ordered Li₃PTe₃.₅Se₀.₅ (Pm) was studied in BLYP (remark: doubtful: the cell and its end members may not have kept one structure), where its alloy formation enthalpy from the Pmn21 parent compounds Li₃PSe₄ and Li₃PTe₄ equals 2.156 meV atom⁻¹.